| Crystal | Symmetry | Case | Method | Remark | Result |
|---|---|---|---|---|---|
| tetragonal SrTiO3 | I4/mcm | vacancy of Ti, net spin 0 μB at charge -2 and 1 μB at charge -3, in a metastable form at charge -2 | DD-r2SCAN | one charge is never the lowest (negative U); one vibration describes it poorly; depends on the cell's size; may include a distortion of the host itself; from an extrapolated curve; such barriers missed their lab check, and real ones can be far lower | E_b,n (classical, CC diagram, q = -2 before capture) 0.28 eV; electron capture barrier from Marcus theory (initial charge state -2) 0.19 eV; ΔE_b for hole capture, q = -3 (classical, from potential energy curves along the configuration coordinate) 0.38 eV; E_b (Marcus), hole capture, q = -3 0.39 eV |
| bixbyite In2O3 | Ia-3 | C on O's site, net spin 1 μB at charge +3 and 0 μB at charge +2 | DD-r2SCAN | it has rearranged away from the named sites; a lower state was found; one charge is never the lowest (negative U); from an extrapolated curve; such barriers missed their lab check, and real ones can be far lower | E_b,n (classical, CC diagram, q = +3 before capture) 0.09 eV; electron capture barrier from Marcus theory (initial charge state +3) 0.05 eV |
| wurtzite AlN | - | substitutional potassium impurity at the aluminum site, M_tot = 0 μ_B at q = 0, M_tot = 1 μ_B at q = -1 | DFT (r2SCAN) | the spin is unsure; may be a broken-symmetry spin state; the carrier changes its orbital on the way; from an extrapolated curve; such barriers missed their lab check, and real ones can be far lower | ΔE_b for hole capture, q = -1 (classical, from potential energy curves along the configuration coordinate) 0.34 eV |
| 4H-CSi | - | substitutional phosphorus impurity at the silicon site complexed with a substitutional phosphorus impurity at the carbon site, hexagonal C site plus cubic (k) Si site, M(q = +2) = 0 μ_B, M(q = +1) = 1 μ_B | DD-r2SCAN | one charge is never the lowest (negative U); the pair isn't bound at some charges; such barriers missed their lab check, and real ones can be far lower | ΔE_b for hole capture, q = +1 (classical, from potential energy curves along the configuration coordinate) 1.05 eV |
| diamond-cubic Ge | - | substitutional nitrogen dopant complexed with a substitutional aluminum dopant, M_tot = 0 μ_B at q = 0, M_tot = 1 μ_B at q = -1 | DFT (r2SCAN) | one charge is never the lowest (negative U); the carrier changes its orbital on the way; such barriers missed their lab check, and real ones can be far lower | ΔE_b for hole capture, q = -1 (classical, from potential energy curves along the configuration coordinate) 0.01 eV |
| beta-Si3N4 | P63/m | vacancy of N next to interstitial H, on the N site with 3 Si neighbours at a mean 1.74 Å, net spin 0 μB at charge 0 and 1 μB at charge -1, in a metastable form at charge 0 | DD-r2SCAN | one charge is never the lowest (negative U); one vibration describes it poorly; from an extrapolated curve; such barriers missed their lab check, and real ones can be far lower | E_b,n (classical, CC diagram, q = 0 before capture) 0.35 eV |
| monoclinic ZrO2 | P21/c | As on O's site, on the O site with 3 Zr neighbours at a mean 2.09 Å, net spin 0 μB at charge +1 and 1 μB at charge 0, in a metastable form at charge +1 | DD-r2SCAN | it has rearranged away from the named sites; a lower electronic state was found; one charge is never the lowest (negative U); the carrier changes its orbital on the way; from an extrapolated curve; such barriers missed their lab check, and real ones can be far lower | E_b,n (classical, CC diagram, q = +1 before capture) 0.03 eV |
| A-La2O3 | - | substitutional nitrogen impurity at the oxygen site, μ_tot(q = +1) = 0 μB, μ_tot(q = 0) = 1 μB, q = 0 in a metastable atomic configuration | DFT (r2SCAN) | one charge is never the lowest (negative U); the host also self-traps holes; such barriers missed their lab check, and real ones can be far lower | ΔE_b for hole capture, q = 0 (classical, from potential energy curves along the configuration coordinate) 2.22 eV |
| alpha-Al2O3 | R-3c | Y on Al's site next to a vacancy of O, net spin 1 μB at charge +1 and 0 μB at charge 0 | HISS | such barriers missed their lab check, and real ones can be far lower | E_b,n (classical, CC diagram, q = +1 before capture) 1.63 eV; electron capture barrier from Marcus theory (initial charge state +1) 1.37 eV; ΔE_b for hole capture, q = 0 (classical, from potential energy curves along the configuration coordinate) 2.09 eV; E_b (Marcus), hole capture, q = 0 2.04 eV |
| α-CaF2 | - | substitutional yttrium impurity at the calcium site, μ_tot(q = 0) = 1 μB, μ_tot(q = -1) = 0 μB, q = -1 in a metastable atomic configuration | hybrid DFT (HSE06) | one charge is never the lowest (negative U); one charge would lose its carrier to a band; such barriers missed their lab check, and real ones can be far lower | E_b,n (classical, CC diagram, q = 0 before capture) 0.38 eV |
| low quartz (O2Si) | - | boron interstitial, μ_tot(q = +1) = 0 μB, μ_tot(q = 0) = 1 μB, q = +1 in a metastable atomic configuration | HISS | one charge is never the lowest (negative U); such barriers missed their lab check, and real ones can be far lower | E_b,n (classical, CC diagram, q = +1 before capture) 0.78 eV; electron capture barrier from Marcus theory (initial charge state +1) 0.57 eV; E_b (Marcus), hole capture, q = 0 2.03 eV |
| monoclinic HfO2 | P21/c | Si on Hf's site next to W on Hf's site, net spin 1 μB at charge -1 and 2 μB at charge -2, in a metastable form at charge -1 | DFT (r2SCAN) | may be a broken-symmetry spin state; the carrier changes its orbital on the way; such barriers missed their lab check, and real ones can be far lower | E_b,n (classical, CC diagram, q = -1 before capture) 0.13 eV; electron capture barrier from Marcus theory (initial charge state -1) 0.08 eV |
| HfO4Zr | Pc | substitutional scandium impurity at the hafnium site, M_tot = 1 μ_B at q = 0, M_tot = 0 μ_B at q = -1 | DD-r2SCAN | the same atoms are lower as another defect; the host also self-traps holes; from an extrapolated curve; such barriers missed their lab check, and real ones can be far lower | ΔE_b for hole capture, q = -1 (classical, from potential energy curves along the configuration coordinate) 0.00 eV; E_b (Marcus), hole capture, q = -1 0.00 eV |
| hexagonal GaN | - | interstitial nitrogen complexed with a substitutional indium impurity at the gallium site, M_tot = 1 μ_B at q = 0, M_tot = 0 μ_B at q = -1 | DD-r2SCAN | the pair isn't bound at some charges; such barriers missed their lab check, and real ones can be far lower | E_b,n (classical, CC diagram, q = 0 before capture) 0.00 eV; electron capture barrier from Marcus theory (initial charge state 0) 0.00 eV; ΔE_b for hole capture, q = -1 (classical, from potential energy curves along the configuration coordinate) 1.97 eV; E_b (Marcus), hole capture, q = -1 1.12 eV |
| GaInO4Zn | P2/m | gallium vacancy complexed with a substitutional aluminum impurity at the gallium site, ordered-cation model, N↑ − N↓ equivalent to 1 μB at q = -2 and 0 μB at q = -3, q = -3 not in its lowest-energy configuration but a metastable one | DD-r2SCAN | the carrier changes its orbital on the way; such barriers missed their lab check, and real ones can be far lower | E_b,n (classical, CC diagram, q = -2 before capture) 0.01 eV; electron capture barrier from Marcus theory (initial charge state -2) 0.02 eV; E_b (Marcus), hole capture, q = -3 0.22 eV |
| cubic O3Y2 | - | substitutional fluorine impurity at the oxygen site, μ_tot(q = 0) = 1 μB, μ_tot(q = -1) = 0 μB, q = -1 in a metastable atomic configuration | hybrid DFT (HSE06) | a lower electronic state was found; such barriers missed their lab check, and real ones can be far lower | E_b,n (classical, CC diagram, q = 0 before capture) 0.14 eV; electron capture barrier from Marcus theory (initial charge state 0) 0.14 eV |
| beta-Ga2O3 | C2/m | S on O's site next to a vacancy of O, on the O site with 3 Ga neighbours at a mean 1.91 Å and the O site with 4 Ga neighbours at a mean 2.01 Å, net spin 0 μB at charge +2 and 1 μB at charge +1, in a metastable form at charge +1 | DFT (r2SCAN) | one charge is never the lowest (negative U); one charge would lose its carrier to a band; from an extrapolated curve; such barriers missed their lab check, and real ones can be far lower | E_b,n (classical, CC diagram, q = +2 before capture) 0.17 eV; electron capture barrier from Marcus theory (initial charge state +2) 0.19 eV |
| rhombohedral AlLaO3 | R-3c | aluminum vacancy, μ_tot(q = +1) = 2 μB, μ_tot(q = 0) = 1 μB, q = 0 in a metastable atomic configuration | DFT (r2SCAN) | the same atoms are lower as another defect; from an extrapolated curve; such barriers missed their lab check, and real ones can be far lower | ΔE_b for hole capture, q = 0 (classical, from potential energy curves along the configuration coordinate) 0.14 eV; E_b (Marcus), hole capture, q = 0 0.16 eV |
| zinc-blende AlAs | F-43m | substitutional oxygen impurity at the arsenic site, M_tot = 0 μ_B at q = +1, M_tot = 1 μ_B at q = 0 | hybrid DFT (HSE06) | such barriers missed their lab check, and real ones can be far lower | ΔE_b for hole capture, q = 0 (classical, from potential energy curves along the configuration coordinate) 0.56 eV; E_b (Marcus), hole capture, q = 0 0.52 eV |
| Si-I | - | sodium interstitial complexed with a substitutional carbon dopant, M_tot = 0 μ_B at q = +1, M_tot = 1 μ_B at q = 0 | HISS | one charge is never the lowest (negative U); the pair isn't bound at some charges; one vibration describes it poorly; such barriers missed their lab check, and real ones can be far lower | ΔE_b for hole capture, q = 0 (classical, from potential energy curves along the configuration coordinate) 0.05 eV |
| anatase (O2Ti) | - | substitutional cobalt impurity at the titanium site, M_tot = 2 μ_B at q = +1, M_tot = 1 μ_B at q = 0 | DFT (r2SCAN) | the same atoms are lower as another defect; from an extrapolated curve; such barriers missed their lab check, and real ones can be far lower | E_b,n (classical, CC diagram, q = +1 before capture) 0.48 eV |
| zinc-blende GeSi | - | oxygen interstitial complexed with the germanium vacancy, chemically ordered alloy, total spin moment of 0 μ_B in the 0 charge state and 1 μ_B in the -1 charge state, with the -1 state in a metastable geometry | DFT (r2SCAN) | such barriers missed their lab check, and real ones can be far lower | E_b,n (classical, CC diagram, q = 0 before capture) 0.10 eV; electron capture barrier from Marcus theory (initial charge state 0) 0.11 eV; E_b (Marcus), hole capture, q = -1 0.22 eV |
| h-BN | P6_3/mmc | nitrogen-on-boron antisite, M_tot = 0 μ_B at q = 0, M_tot = 1 μ_B at q = -1 | DFT (r2SCAN) | the same atoms are lower as another defect; one vibration describes it poorly; such barriers missed their lab check, and real ones can be far lower | E_b,n (classical, CC diagram, q = 0 before capture) 0.49 eV |
| diamond (C) | - | lattice vacancy complexed with a substitutional beryllium dopant, M_tot = 2 μ_B at q = -2, M_tot = 1 μ_B at q = -3 | DFT (r2SCAN) | an unsure charge correction; the carrier changes its orbital on the way; such barriers missed their lab check, and real ones can be far lower | E_b,n (classical, CC diagram, q = -2 before capture) 0.03 eV; electron capture barrier from Marcus theory (initial charge state -2) 0.03 eV |
| zircon (O4SiZr) | - | silicon vacancy, M_tot = 2 μ_B at q = 0, M_tot = 1 μ_B at q = -1 | DD-r2SCAN | the same atoms are lower as another defect; from an extrapolated curve; such barriers missed their lab check, and real ones can be far lower | E_b,n (classical, CC diagram, q = 0 before capture) 1.56 eV; ΔE_b for hole capture, q = -1 (classical, from potential energy curves along the configuration coordinate) 0.63 eV |